{"formula": "Cu₄PtY", "sg": "F-43m", "xc": "r2SCAN", "density [g/cc]": 10.45, "cohesive energy [eV atom⁻¹]": 4.64, "total density of states (TDOS) at EF [per eV per atom]": 0.67}